Calculated properties

formula, system, method, remark, result
α-cristobalite SiO2(101) with 4.9 single silanols per nm², "band of the torsion of OH bonded to Si (one mode per cell) at the reacting site before the step Hf-O-H* + InMe3 → Hf-O-InMe2* + CH4 (earlier: HfCl4 binds at O-H and loses Cl as HCl, then H2O replaces the grafted group's Cl with OH, releasing HCl (three times)), 1.6 nm² cell", r2SCAN+rVV10, not checked against measurements, "infrared intensity (per cell, field normal to the surface) 24 km/mol"
hydroxylated monoclinic HfO₂(1̄11) with terminal and bridging OH densities of 2.3 and 2.3 nm⁻² respectively, "band of the skeletal bend at C bonded to two C and N (mixed with the skeletal bend at CH bonded to two C; the 2nd highest in wavenumber of 3 such; one mode per cell) at the reacting site after the step OH* + aniline → NHPh* + H2O, cell area 1.3 nm²", r2SCAN+rVV10, not checked against measurements; the product may have lower forms, "infrared intensity (per cell, field normal to the surface) 9.5 km/mol"
Si(110) with adsorbed H covering the rest of the surface, "band of the bend of GeH bonded to Ge and two Si (2 modes per cell) at the reacting site after the step GeH4(g) → GeH3* + H* (at two bonded surface atoms (bare Ge and bare Ge)), cell area 1.3 nm²", rev-vdW-DF2, not checked against measurements; the product may have lower forms, "infrared intensity (per cell, field normal to the surface) 1.1 km/mol"
hydroxyl-covered (0001) face of alpha-Al₂O₃ with 15.3 bridged OH groups/nm², "band of the bend of OH bonded to two Al (the 2nd highest in wavenumber of 3 such; 5 modes per cell) at the reacting site after the step O-H* + (O)2MoF4* → (O)3MoF3* + HF (earlier: MoF6 binds at O-H and loses F as HF, then the grafted group loses F as HF to another O-H), cell area 1.4 nm²", DFT-PBEsol, not checked against measurements; the product may have lower forms, "infrared intensity (per cell, field normal to the surface) 52 km/mol"
β-Si₃N₄(0001) with NH₂ and NH coverages of 6.0 and 6.0 nm⁻², "band of the antisymmetric N-H stretch of weakly hydrogen-bonded NH2 bonded to Si (5 modes per cell) at the reacting site before the step N-MoF5* + NH3 → N-MoF4(NH2)* + HF (earlier: MoF6 binds at N-H and loses F as HF; one surface proton had also moved), cell area 1.5 nm²", r2SCAN+rVV10, not checked against measurements, "infrared intensity (per cell, field normal to the surface) 14 km/mol"
a-InGaZnO₄ with 6.9 surface OH sites per nm², "band of the bend of OH bonded to Sn (one mode per cell) at the reacting site after the step O-SnMe3* + H2O → O-SnMe2(OH)* + CH4 (earlier: SnMe4 binds at O-H and loses Me as CH4), cell area 1.2 nm²", DFT-PBEsol, "not checked against measurements; one small patch, and a learned potential made the glass; another conformer than in r2SCAN+rVV10; the product may have lower forms", "infrared intensity (per cell, field normal to the surface) 2.5 km/mol"
bare Ru(0001), "band of the skeletal bend at CH bonded to two C and N (mixed with the skeletal bend at N bonded to two C and Ru; rock of CH3 bonded to C; the 3rd highest in wavenumber of 3 such; one mode per cell) at the reacting site after the step SiH3(NiPr2) → SiH3* + NiPr2*, 1.0 nm² cell", rev-vdW-DF2, not checked against measurements; the product may have lower forms, "infrared intensity (per cell, field normal to the surface) 0.0 km/mol"
pristine Ta(110) slab, "band of the bend of CH bonded to two C and Ru (the 2nd highest in wavenumber of 6 such; one mode per cell) at the reacting site after the step RuCp2 → Ru(C5H5)* + C5H5*, cell area 1.2 nm²", rev-vdW-DF2, not checked against measurements; the product may have lower forms, "infrared intensity (per cell, field normal to the surface) 0.0 km/mol"
"AlN(10-10), with one NH2 on each top Al and one H on each top N", "band of the Al-N stretch of NH bonded to Al and Mo (mixed with the Mo-N stretch of NH bonded to Al and Mo; one mode per cell) at the reacting site after the step N-H* + MoO2Cl2 → N-MoO2Cl* + HCl, 0.9 nm² cell", DFT-PBEsol, "not checked against measurements; the product may have lower forms; rough, from few k-points", "infrared intensity (per cell, summed over both in-plane directions) 170 km/mol"
bare Cu(111), "band of the symmetric C-H stretch of CH2 bonded to C and S (one mode per cell) at the reacting site after the step EtSH → SEt* + H* (EtSH dissociates at a bond to H), 0.9 nm² cell", DFT-PBEsol, not checked against measurements; the product may have lower forms, "infrared intensity (per cell, field normal to the surface) 0.1 km/mol"
pristine Au(111) slab, "band of the rock of CH3 bonded to N (the 3rd highest in wavenumber of 4 such; one mode per cell) at the reacting site after the step SiMe3(NMe2) → SiMe3* + NMe2*, cell area 1.2 nm²", r2SCAN+rVV10, not checked against measurements; the real surface's full reconstruction is left out; the product may have lower forms, "infrared intensity (per cell, field normal to the surface) 0.0 km/mol"